- CsCl-type uranium monobismuthide: rVV10 bulk modulus K 69 GPa
- Cs2TlI3 [Immm]: DFT (PBEsol) mh* (harmonic average over directions) 1.183 m_e
- NbPd2Au [R-3m]: rev-vdW-DF2 (remark: doubtful: it includes the strain energy of another functional's geometry) ΔEf -0.20 eV/atom
- FeSn4 [P4/mcc], (001)-plane biaxial strain: +1%: PBEsol+DMFT largest persistent d-electron local moment in the paramagnet 0.462 Bohr magnetons, maximum instantaneous local moment of a d shell 1.771 Bohr magnetons, mass enhancement m*/m 1.429